- MgZn4Se5 [P3m1]: r²SCAN+rVV10 net magnetic moment μ 0.00 μB per atom